Computed values

Task: estimate the Boltzmann equation in r2SCAN+U result for YCrO3 (Pnma, #62).
Answer: proportion of κ_lat due to intermode phonon tunnelling at 600 K (Boltzmann transport, r²SCAN+U) 12.19 % and mean relative phonon linewidth at 600 K (BTE, r2SCAN+U) 3.11 %